When wurtzite AlN alloyed with Be and Zr at 12.5% and 12.5% of the cation sites, respectively (stress-free, one quasi-random Al36Be6Zr6N48 cell) is calculated with DFT (r2SCAN) (remark: linear only in small fields), the static permittivity perpendicular to c (at fixed strain) is 9.82 and the static permittivity along c (at fixed strain) is 16.02. We ran DFT (PBEsol) on diffusion of the Ir vacancy along the Σ3 (111)[1-10] symmetric tilt grain boundary in CsCl-type IrAl (remark: not checked against measurements) and found that its segregation energy from the same defect in bulk IrAl (negative if bound) is 1.08 eV. When the band of the C-C stretch of CH bonded to two C and Ru (mixed with the skeletal bend at Ru bonded to five C and two O; the lower in wavenumber of 2 such; one mode per cell) at the reacting site after the step O-H* + RuCp2 → O-Ru(C5H5)* + CpH on (101) surface of α-cristobalite SiO2 with 4.9 Q³ silanols/nm² (1.6 nm² cell) is calculated with rev-vdW-DF2 (remark: not checked against measurements; the product may have lower forms), the infrared intensity (per cell, field normal to the surface) is 5.0 km/mol. We ran PBE0-D4//rev-vdW-DF2 on the sublimation 1/4 Cu4(C3H9O3P)4(O2CCF3)4(s) → CuC5F3H9O5P(g) (C3H9O3P has SMILES COP(OC)OC) (molecular crystal, space group P-1, 2 formula units per primitive cell, an ordered model of a disordered crystal) (remark: the same calculation in rev-vdW-DF2 missed its lab check on differences between like compounds) and found that its static sublimation energy (no vibrations) is 140.0 kJ/mol and its sublimation enthalpy at 298 K is 135.4 kJ/mol. When the gas-phase ion-pair formation e⁻ + ZrCpMe2 → ZrCpMe⁺ + CH3⁻ + e⁻ is calculated with PBE0-D3(BJ)//ωB97X-D3(BJ) (remark: not checked against measurements), the thermochemical threshold energy at 0 K is 8.70 eV. When the reaction N-H* + MoCl5 → N-MoCl4* + HCl (first ligand exchange) on β-Si3N4(0001) with 6.0 NH2 and 6.0 NH per nm² (1.50 nm² cell) is calculated with r2SCAN+rVV10 (remark: this method missed its lab check on barriers; a lower path may exist; includes a rearrangement after desorption), the overall barrier (largest rise from any state to a later one, desorption included) is 0.42 eV. We ran r2SCAN + Boltzmann transport with a constant relaxation time on Mo3NiB3 (Cmcm) (r2SCAN structure, axes a < b < c) (remark: this method missed its lab check on Hall coefficients for a constant mean free path) and found that its ordinary weak-field Hall coefficient at 295 K (negative if electron-like) (field along a) is -2.86 ×10⁻¹⁰ m³/C, its ordinary weak-field Hall coefficient at 295 K (negative if electron-like) (field along b) is -1.87 ×10⁻¹⁰ m³/C, its ordinary weak-field Hall coefficient at 295 K (negative if electron-like) (field along c) is -4.61 ×10⁻¹⁰ m³/C and its ordinary weak-field Hall coefficient at 295 K (negative if electron-like) (averaged over directions) is -3.11 ×10⁻¹⁰ m³/C. We ran LAK + Landauer transport on Sc substituting for Al at the asymmetric 35.4° grain boundary (1 -4 1)/(-11 -4 5) (Σ27) in L12 Al3Sc (lowest arrangement found, 1.88 antisite atoms per nm²) (remark: the same calculation in r2SCAN missed its lab check on pure metals' clean boundaries) and found that its specific resistance is 1.87 fΩ m², its mean electron reflection probability (incident from the (1 -4 1) grain) is 52.2 %, its mean electron reflection probability (incident from the (-11 -4 5) grain) is 51.0 % and its Landauer conductance per area is 0.2756 ×10¹⁵ S/m². We ran a collision-limit estimate on CCSD(T)//PBE0-D3(BJ) on the gas-phase reaction TiMeCl3 → TiMeCl2 + Cl (remark: not checked against measurements) and found that its log10 of an upper bound on the high-pressure rate constant in s⁻¹ (200 °C) is -28.0, its log10 of an upper bound on the high-pressure rate constant in s⁻¹ (300 °C) is -20.1 and its log10 of an upper bound on the high-pressure rate constant in s⁻¹ (400 °C) is -14.5. We ran r2SCAN+rVV10 on WCl5 adsorbed on bare RuAl(110) (coverage 1.00 per nm², intact) (remark: at best metastable, as a reacted form is lower in r2SCAN+rVV10) and found that its deformation energy of the surface is 0.81 eV, its deformation energy of the adsorbate is 2.35 eV, its interaction energy of the deformed adsorbate and surface is -7.68 eV, its nonlocal dispersion term of the adsorption energy is -0.76 eV, its zero-point energy change on adsorption is 0.03 eV and its highest harmonic wavenumber of the adsorbate is 333 cm-1. When a free-standing ZrO2 slab (parent phase: cubic Fm-3m, orientation: (100), cation layers: 8) (bare, held to its symmetry) is calculated with one-shot HSE06 on r2SCAN+rVV10 orbitals and geometries (remark: not checked against measurements), the energy of the crystal that it was cut from relative to the bulk monoclinic (P21/c) phase is 174.4 meV per cation. We ran B3LYP-D4/C-PCM with no outer waters on [NbO(C6H4O2)(OH)2(H2O)]⁻ dissolved in water (distorted octahedral, singlet, ligand bound by 2 phenolic O; ligand, in any protonation state: catecholate) and found that its bond length from Nb to the ligand's phenolic O is 2.071 Å, its bond length from Nb to oxo is 1.753 Å, its bond length from Nb to hydroxide is 1.974 Å and its bond length from Nb to water is 2.535 Å.